Q: What does MACE-MPA-0 (machine-learned potential) give for TiCrCN in P4/mmm (remark: not the ground state)?
A: The lowest zone-centre optic mode frequency (negative when imaginary) is 90.39 cm-1.